Calculated properties

compound	space group	case	theory	remark	energy of substitution [eV]
rock-salt InAs	Fm-3m	Hf substituting for In, 1 in 16	HSE06	doubtful	-1.87
stannite Cu2ZnGeS4	I-42m	Pb substituting for Ge, 1 in 4	HSE06	doubtful: it includes the strain energy of another functional's geometry	1.24
Cr3Si-type Mo3Al	-	Zn-for-Al substitution, 1 in 8	r2SCAN	-	0.99
Mg3Y3RhCuZn	P3	La-for-Y substitution, 1 in 9	PBEsol	-	0.17